DFT results

Within RPBE//r2SCAN+rVV10, the reaction O-H* + SiH2I2 → O-SiH2I* + HI (first ligand exchange) on hydroxylated α-cristobalite SiO$_2$(101) with 4.9 single silanols per nm² (1.63 nm² cell) (remark: r2SCAN+rVV10 missed its lab check on barriers) is found to have an activation barrier (from the adsorbed state) of 0.78 eV, a transition-state energy (relative to the separated reactants) of 0.99 eV, a reverse barrier (from the adsorbed products) of 0.89 eV and an overall barrier (largest rise from any state to a later one, desorption included) of 0.99 eV.
The etch step (*Si)2(*SiF)SiF + NH3(g) → (*Si)2(*SiF)Si(NH2) + HF(g) (NH3 replacing F) on (100) silicon with a 2×1 dimer reconstruction and every dimer atom singly F-terminated (1.18 nm² cell) was studied in HSE06-D3(BJ)//r2SCAN+rVV10 (remark: r2SCAN+rVV10 missed its lab check on barriers), where its activation barrier (from the adsorbed state) equals 0.69 eV, its transition-state energy (relative to the separated reactants) equals 0.16 eV, its reverse barrier (from an intermediate) equals 0.49 eV and its overall barrier (largest rise from any state to a later one, desorption included) equals 0.98 eV.